At the DFT-r2SCAN level, Hf₃NbC₂N₂ (space group Pmm2, #25) shows an E_f of -1.5 eV atom⁻¹.